DFT results

Q: What does SevenNet-0 (machine-learned potential) give for TaNbTe8 in P422 (remark: doubtful: the cell and its end members may not have kept one structure)?
A: The mixing energy relative to NbTe₄ and TaTe₄ in the P4/mcc structure is -0.842 meV/atom.